Simulation summary

crystal	case	theory	remark	result
AlN(0001) with every outermost Al singly capped (NH₂:NH₃ = 3:1), following NH₂ → Br ligand exchange at 6.0 nm⁻²	reaction NH2(surface) + HBr(g) → Br(surface) + NH3(g), surface area of 1.00 nm² per cell	r²SCAN+rVV10	not checked against measurements; a rebuilt layer, which a real surface needn't reach; the polar slab has an unscreened field	average reaction energy from zero to this coverage -0.66 eV; mean energy of reaction for raising the coverage from 3.0 per nm² to this value -0.45 eV
copper (111) surface, bare before adsorption, with 9.1 × 10¹⁴ I atoms/cm² adsorbed	reaction I(g) → I(surface), surface area of 0.66 nm² per cell	rev-vdW-DF2//r²SCAN+rVV10	r2SCAN+rVV10 missed its lab check; a rebuilt layer, which a real surface needn't reach	average reaction energy from zero to this coverage -2.25 eV
previously adsorbate-free noncrystalline InGaZnO₄ surface in which 0.9 oxygen atoms per nm² have been exchanged for sulfur	reaction O(surface) + 1/2 S2(g) → S(surface) + 1/2 O2(g), surface area of 1.16 nm² per cell	HSE06//r²SCAN+rVV10	not checked against measurements; one patch of a glass that a learned potential made	average reaction energy from zero to this coverage 0.19 eV
nickel (100) surface, bare before adsorption, with 16.7 × 10¹⁴ H atoms/cm² adsorbed	reaction 1/2 H2(g) → H(surface), surface area of 0.96 nm² per cell	RPBE//r²SCAN+rVV10	r2SCAN+rVV10 missed its lab check; its electronic state is in doubt	average reaction energy from zero to this coverage -0.37 eV; mean energy of reaction for raising the coverage from 12.5 per nm² to this value -0.38 eV
molybdenum (100) surface, bare before adsorption, with 7.6 × 10¹⁴ S atoms/cm² adsorbed	reaction 1/2 S2(g) → S(surface), surface area of 0.79 nm² per cell	r²SCAN+rVV10	this method missed its lab check; r2SCAN+rVV10's magnetism here may be an artefact	average reaction energy from zero to this coverage -3.92 eV; mean energy of reaction for raising the coverage from 5.1 per nm² to this value -2.64 eV
β-phase Si₃N₄(0001) with 6.0 nm⁻² OH and 6.0 nm⁻² NH, with 4.0 nm⁻² OH exchanged for Cl	reaction OH(surface) + HCl(g) → Cl(surface) + H2O(g), surface area of 1.50 nm² per cell	HSE06//r²SCAN+rVV10	not checked against measurements; the starting surface has a lower form	average reaction energy from zero to this coverage 0.27 eV; mean energy of reaction for raising the coverage from 2.0 per nm² to this value 0.27 eV
initially bare bixbyite In2O3(111), after replacing 5.1 O per nm² by S	reaction O(surface) + 1/2 S2(g) → S(surface) + 1/2 O2(g), surface area of 1.78 nm² per cell	r²SCAN+rVV10	not checked against measurements	average reaction energy from zero to this coverage 0.65 eV
initially clean amorphous HfO₂ with 7.5 O atoms per nm² each replaced by 2 Cl	reaction O(surface) + 2 HCl(g) → 2 Cl(surface) + H2O(g), surface area of 1.20 nm² per cell	rev-vdW-DF2//r²SCAN+rVV10	not checked against measurements; a rebuilt layer, which a real surface needn't reach; one patch of a glass that a learned potential made; the slab may be too thin	average reaction energy from zero to this coverage -0.90 eV; mean energy of reaction for raising the coverage from 5.0 per nm² to this value -0.21 eV
initially bare rutile TiO2(110), after replacing 1.7 O per nm² by 2 Cl each	reaction O(surface) + Cl2(g) → 2 Cl(surface) + 1/2 O2(g), 1.15 nm² cell	rev-vdW-DF2//r²SCAN+rVV10	not checked against measurements; a rebuilt layer, which a real surface needn't reach; sensitive to the slab's thickness	average reaction energy from zero to this coverage -0.40 eV
initially bare Pt(111), after adsorbing 7.5 I per nm²	reaction I(g) → I(surface), 0.80 nm² cell	RPBE//r²SCAN+rVV10	r2SCAN+rVV10 missed its lab check; a rebuilt layer, which a real surface needn't reach; r2SCAN+rVV10's magnetism here may be an artefact	average reaction energy from zero to this coverage -1.65 eV
F adsorbed on clean Si(100)-p(2×2) with tilted dimers, 3.4 atoms/nm²	reaction HF(g) → F(surface) + 1/2 H2(g), surface area of 1.18 nm² per cell	rev-vdW-DF2//r²SCAN+rVV10	r2SCAN+rVV10 missed its lab check on metals	average reaction energy from zero to this coverage -1.88 eV
Br adsorbed on clean Ge(100)-p(2×2) with tilted dimers, 9.4 atoms/nm²	reaction Br(g) → Br(surface), surface area of 1.28 nm² per cell	r²SCAN+rVV10	this method missed its lab check on metals; a rebuilt layer, which a real surface needn't reach	average reaction energy from zero to this coverage -2.76 eV
initially clean amorphous Al₂O₃ with 2.7 O atoms per nm² each replaced by 2 F	reaction O(surface) + F2(g) → 2 F(surface) + 1/2 O2(g), surface area of 1.11 nm² per cell	RPBE//r²SCAN+rVV10	not checked against measurements; a rebuilt layer, which a real surface needn't reach; one patch of a glass that a learned potential made; the slab may be too thin	average reaction energy from zero to this coverage -5.19 eV
hydroxylated rutile SnO2(110), with 4.7 terminal OH and 4.7 bridging OH per nm², after replacing 4.7 OH per nm² by Cl	reaction OH(surface) + 1/2 Cl2(g) → Cl(surface) + 1/2 O2(g) + 1/2 H2(g), surface area of 1.29 nm² per cell	rev-vdW-DF2//r²SCAN+rVV10	not checked against measurements; sensitive to the slab's thickness	average reaction energy from zero to this coverage 1.31 eV
monolayer MoS₂ with 2.9 × 10¹⁴ cm⁻² of adsorbed chlorine	reaction Cl(g) → Cl(surface), surface area of 1.40 nm² per cell	HSE06//r²SCAN+rVV10	not checked against measurements; a rebuilt layer, which a real surface needn't reach; this coverage is unstable against its neighbours, or a lower structure was missed	average reaction energy from zero to this coverage -0.51 eV
initially bare Si0.5Ge0.5(100), with buckled dimers (p(2×2)), after adsorbing 9.8 Br per nm²	reaction 1/2 Br2(g) → Br(surface), 1.23 nm² cell	rev-vdW-DF2//r²SCAN+rVV10	r2SCAN+rVV10 missed its lab check on metals; a rebuilt layer, which a real surface needn't reach; one random arrangement of the alloy	average reaction energy from zero to this coverage -1.56 eV; mean energy of reaction for raising the coverage from 8.2 per nm² to this value -0.88 eV